Simulation summary

crystal  symmetry  system  method  remark  result  experimental value
CsRb3S2  P-4m2  -  GGA-PBEsol  -  long-wavelength index of refraction (isotropic average) 1.835  -
ordered In0.4Ga0.2Al0.4P  I-4m2  -  GGA-PBEsol  -  long-wavelength index of refraction (isotropic average) 3.143  -
NaKO  R3m  -  GGA-PBEsol  -  long-wavelength index of refraction (isotropic average) 1.833  -
rutile germanium(IV) oxide  -  +1.8% shear strain between [001] and [100]  DFT-LDA  -  long-wavelength index of refraction (isotropic average) 2.078  unstrained GeO2 (tetragonal, rutile, P42/mnm): refractive index = 2.05
Ag2GaAlS4  I-4  -  GGA-PBEsol  -  long-wavelength index of refraction (isotropic average) 2.592  -
CaAlAsO  P63mc  -  GGA-PBEsol  -  long-wavelength index of refraction (isotropic average) 2.584; birefringence n∥ − n⊥ relative to the optic axis -0.465  -
AgAlSnS4  I-4  -  r²SCAN  -  long-wavelength index of refraction (isotropic average) 2.372; birefringence n∥ − n⊥ relative to the optic axis -0.039  -
Sc3In2GaN6  P-3m1  -  GGA-PBEsol  -  long-wavelength index of refraction (isotropic average) 3.018; birefringence n∥ − n⊥ relative to the optic axis -0.072  -
LaPbSbO6  P312  -  GGA-PBEsol  -  long-wavelength index of refraction (isotropic average) 2.125; birefringence n∥ − n⊥ relative to the optic axis -0.161  -
NaGeP  P3m1  -  GGA-PBEsol  -  long-wavelength index of refraction (isotropic average) 3.288  -
SrPbTeO6  P312  -  GGA-PBEsol  -  long-wavelength index of refraction (isotropic average) 1.993  -
Y2VAsO8  I-4m2  -  GGA-PBEsol  -  long-wavelength index of refraction (isotropic average) 1.988; birefringence n∥ − n⊥ relative to the optic axis 0.179  -
BaBi2O6  P-31m  -  GGA-PBEsol  -  long-wavelength index of refraction (isotropic average) 2.094  -
AuAsO2  P21/m  -  r²SCAN  -  long-wavelength index of refraction (isotropic average) 2.498  -
BeAl2Te4  I-4  -  GGA-PBEsol  -  long-wavelength index of refraction (isotropic average) 2.903  -
yttrium orthoniobate  I41/amd  -  GGA-PBEsol  -  long-wavelength index of refraction (isotropic average) 2.022; birefringence n∥ − n⊥ relative to the optic axis 0.162  -
BeZnTe2  P-4m2  -1.6% uniaxial strain along [110]  GGA-PBEsol  -  long-wavelength index of refraction (isotropic average) 2.872  -
ordered Sn0.5Ge1.5SiN4  R3m  -  GGA-PBEsol  -  long-wavelength index of refraction (isotropic average) 2.581; birefringence n∥ − n⊥ relative to the optic axis -0.021  -
Li2InAsS4  I-42m  -  GGA-PBEsol  doubtful  long-wavelength index of refraction (isotropic average) 3.478  -
NaLaSSe  R3m  -  GGA-PBEsol  -  long-wavelength index of refraction (isotropic average) 2.396; birefringence n∥ − n⊥ relative to the optic axis -0.303  -
InGa3Al2N6  Pmm2  -  GGA-PBEsol  -  long-wavelength index of refraction (isotropic average) 2.415  -
Rb2NaLiTe2  P-4m2  -  GGA-PBEsol  -  long-wavelength index of refraction (isotropic average) 2.105; birefringence n∥ − n⊥ relative to the optic axis -0.053  -
CaFI  P4/nmm  -  GGA-PBEsol  -  long-wavelength index of refraction (isotropic average) 1.960; birefringence n∥ − n⊥ relative to the optic axis -0.161  -
SrLa2TiO6  R-3  -  GGA-PBEsol  -  long-wavelength index of refraction (isotropic average) 2.250; birefringence n∥ − n⊥ relative to the optic axis -0.021  -
Zn7S4Se3  R3m  -  GGA-PBEsol  -  long-wavelength index of refraction (isotropic average) 2.568  -
LaTlSe2  P63/mmc  -  GGA-PBEsol  -  long-wavelength index of refraction (isotropic average) 2.841; birefringence n∥ − n⊥ relative to the optic axis 0.060  -
ordered AlAs0.8Sb0.2  I-4  -  GGA-PBEsol  -  long-wavelength index of refraction (isotropic average) 3.187  -
KBaSeI  P4/mmm  -  GGA-PBEsol  -  long-wavelength index of refraction (isotropic average) 2.076; birefringence n∥ − n⊥ relative to the optic axis -0.110  -
ScInAlN3  P3m1  -  GGA-PBEsol  -  long-wavelength index of refraction (isotropic average) 2.866; birefringence n∥ − n⊥ relative to the optic axis -0.005  -
BeCd2ZnTe4  I-4  -  GGA-PBEsol  -  long-wavelength index of refraction (isotropic average) 2.941  -
sodium metaborate  I-42d  -  GGA-PBEsol  -  long-wavelength index of refraction (isotropic average) 1.676; birefringence n∥ − n⊥ relative to the optic axis -0.005  NaBO2 (R-3c): refractive index = 1.461 (at 589 nm, least principal value)
BaP2B2O7  R-3m  -  GGA-PBEsol  -  long-wavelength index of refraction (isotropic average) 1.868; birefringence n∥ − n⊥ relative to the optic axis -0.071  -